First-principles data

[rev-vdW-DF2] SiH3(NMe2) adsorbed on Mo(110), with half a layer of O in threefold hollows (2×1), non-dissociative adsorption, θ = 0.89 nm⁻² (remark: at best metastable, as a reacted form is lower in r2SCAN+rVV10): shortest bond from adsorbate H to surface Mo = 1.89 Å